amorphous-phase InGaZnO$_4$, reaction In-O + HBr → In-Br + H-O of one molecule with one In-O bond, one representative 2.2 Å In–O bond, attacked In bonded to 5 O, leaving O bonded to 2 Zn and 2 In at 103°, 104° and 105° to the bond, before the molecule arrives by r2SCAN+rVV10 (remark: a learned potential made the glass) => q$_{Bader}$(attacked In) 1.90 e, QTAIM charge of the leaving O atom -1.26 e